{"compound": "Hf4AsGeN2", "space_group": "P-6m2", "method": "MACE-MPA-0 (machine-learned potential)", "mean atomic volume [Å³/atom]": 15.3}
{"compound": "Sc6Au4AlIn", "space_group": "I4/mmm", "method": "PET-OMat-S (machine-learned potential)", "mean atomic volume [Å³/atom]": 20.2}
{"compound": "B2 PdAl", "method": "EAM (force field)", "mean atomic volume [Å³/atom]": 16.1}
{"compound": "CaPdAgGa", "space_group": "R3m", "method": "PBEsol", "mean atomic volume [Å³/atom]": 20.3}